First-principles data

Calculations on BaCoGa in P4/nmm with r2SCAN+rVV10 yield an electric field gradient (EFG) Vzz at barium nuclei of -4.28 ×10²¹ V/m², an EFG asymmetry parameter η at the Ba site of 0.02, a Ba quadrupolar coupling constant CQ (absolute value) of 24.4 MHz, a highest Ba NQR frequency of 12.2 MHz, an electric field gradient (EFG) Vzz at cobalt nuclei of 3.91 ×10²¹ V/m² and an EFG asymmetry parameter η at the Co site of 0.00.
Calculations on GaSb/In0.75Ga0.25As0.375Sb0.625 on GaSb(110) with HSE06 + SOC yield a barrier height for holes going from GaSb to In₀.₇₅Ga₀.₂₅As₀.₃₇₅Sb₀.₆₂₅ of 0.028 eV and a calculated band gap of In₀.₇₅Ga₀.₂₅As₀.₃₇₅Sb₀.₆₂₅ of 0.147 eV.
With HSE06, we obtain for a chemically disordered alloy of (BiₓAs₁₋ₓ)₂Te₃ (x = 0.9) in R3̄m a calculated bandgap bowing coefficient b of 0.28 eV.
Calculations on La₆MnBi₂ in P6̄2m with r2SCAN + SOC yield an orbital moment μL of Mn for spins parallel to the c axis of -0.012 Bohr magnetons.
With HSE06, we obtain for CaVSb₂O₈ in Cmmm a calculated band-gap energy of 2.18 eV.
Calculations on LiPt₂CdGa₂ in P3̄m1 with r²SCAN yield an electric field gradient (EFG) Vzz at platinum nuclei of 12.3 ×10²¹ V/m² and an EFG asymmetry parameter η at the Pt site of 0.00.
With r2SCAN with HSE06 band edges, we obtain for interstitial Ag (Agᵢ) in AgAuO₂ in P2₁/c (in equilibrium with the phases into which the crystal would decompose) an E_f(q = +1, EF = E_VBM) of -0.03 eV.
Calculations on Ti₃VAl₂N₂ in P3m1 with r²SCAN yield an E_hull of 46 meV per atom.
Calculations on SrIr3Zn2 in P6/mmm with r²SCAN yield a K/G of 4.81.
Calculations on ZrTeS₄ in C2/m with r2SCAN+rVV10 shifted to the HSE06 gap yield a direct absorption coefficient at 589 nm of 20 per μm.
With r²SCAN, we obtain for Ir2Ge3 in R-3c an electric field gradient (EFG) Vzz at iridium nuclei of -24.1 ×10²¹ V/m², an EFG asymmetry parameter η at the Ir site of 0.00, an Ir quadrupolar coupling constant CQ (absolute value) of 476 MHz and a highest Ir NQR frequency of 238 MHz.
With r2SCAN+rVV10, we obtain for Ag₂BiInS₄ in Pmn2₁ a per-axis rms displacement of Ag atoms from equilibrium at 298 K of 0.198 Å, a per-axis rms displacement of Bi atoms from equilibrium at 298 K of 0.158 Å, a per-axis rms displacement of In atoms from equilibrium at 298 K of 0.146 Å and a per-axis rms displacement of S atoms from equilibrium at 298 K of 0.153 Å.
With HSE06 + SOC, we obtain for valence-band holes in W₃MoSe₄S₄ in P3m1 a maximum power factor divided by relaxation time at 300 K with a Seebeck coefficient magnitude of at least 100 μV/K of 2.1 ×10¹⁰ W/(m K² s), a maximum power factor divided by relaxation time at 600 K with a Seebeck coefficient magnitude of at least 100 μV/K of 5.4 ×10¹⁰ W/(m K² s) and a maximum power factor divided by relaxation time at 900 K with a Seebeck coefficient magnitude of at least 100 μV/K of 17 ×10¹⁰ W/(m K² s).
With r2SCAN+U shifted to the HSE06 gap, we obtain for SmCrTeO6 in P-31c (remark: 4f levels left out) a photon energy at which the direct absorption coefficient reaches 10 μm⁻¹ of 6.24 eV.
Calculations on a Cl substitutional on O (Cl_O) in ZnGa₂O₄ spinel (in the growth that favours it most) with r2SCAN with HSE06 band edges (remark: further charges may be stable) yield an energy of defect formation with the Fermi level at the gap centre of 0.64 eV.
Calculations on Mg4Ag3Au in R-3m with r²SCAN yield an electric field gradient (EFG) Vzz at gold nuclei of 0.72 ×10²¹ V/m², an EFG asymmetry parameter η at the Au site of 0.00, an Au quadrupolar coupling constant CQ (absolute value) of 9.52 MHz and a highest Au NQR frequency of 4.76 MHz.